Calculated properties

formula	symmetry	case	functional	residual resistivity ρ0 [μΩ·cm]	residual electrical resistivity normalized by defect concentration [μΩ cm per % of sites]
RuAl	Pm-3m	randomly placed In atoms on Ru sites, 11.8 per 100 lattice sites, or 24% of the Ru sites, atoms at rest, averaged over directions	PBEsol + Kubo-Greenwood	112	9.5